First-principles data

Formula & Space group & System & Functional & Remark & Result \\
\hline
vysotskite (PdS) & - & interstitial Pd, in the growth limit that most favours this defect & r2SCAN with HSE06 band edges & further charges may be stable & defect formation energy with E$_{F}$ halfway between the VBM and CBM 1.20 eV \\
alpha-quartz SiO2 & P3221 & C on O's site next to interstitial Cu & PBE0 & C_O–Cu_i(+3) may not be converged; the host may rearrange around C_O–Cu_i(+3) & (+3/+2) thermodynamic transition level above the valence band edge 0.84 eV \\